Mo_4 cluster supported on a MoTe2 monolayer, lowest-energy structure found, unreacted with the surface | HSE06+D3(BJ)//r2SCAN+rVV10 (remark: the same calculation in r2SCAN+rVV10 missed its lab check; rests on an intact structure that is metastable against reacting with the surface; the program warned about an electronic state) | reaction energy for dissociation into adsorbed fragments of 2 and 2 atoms: 2.63 eV